Computed values

Within MS2, Mg2SnGeS6 in #146 is found to have an electron effective mass m* of 0.21 m₀.

Within HSE06, BaZnO2 in #152 (-2% [1-100] uniaxial strain) (remark: without LO-TO splitting) is found to have a highest-frequency Γ mode without LO–TO splitting of 639 cm⁻¹.

Within HSE06, ScAl in #11 is found to have an average volume per atom of 20.2 A^3/atom.

Within PBEsol, rock-salt LaO in Fm-3m (-3% biaxial strain in the (001) plane) is found to have an average DOS within approximately ±0.2 eV of the Fermi level of 0.470 states/eV per atom, a mean magnitude of the group velocity on the Fermi surface of 7.351 10⁵ m/s, an intraband plasma frequency ω_p (isotropic average) of 6.968 eV, a Drude plasma frequency for light polarized in the basal plane of 7.038 eV, an intraband plasma frequency ω_p (E ∥ c) of 6.824 eV and a ⟨ρλ⟩ (orientational average) of 8.340 10⁻¹⁶ Ω m².